When 1,3-dimethylimidazol-2-ylidene adsorbed on dried amorphous SiO2, with strained, exposed Si and 1.4 free OH per nm² (intact molecule, surface coverage 0.69 nm^-2) is calculated with HSE06-D3//r²SCAN+rVV10 (remark: the same calculation in r2SCAN+rVV10 missed its lab check; one small patch, and a learned potential made the glass; the surface is metastable, as it has a lower form), the adsorbate binding energy Eb (more negative = stronger binding) is -2.90 eV.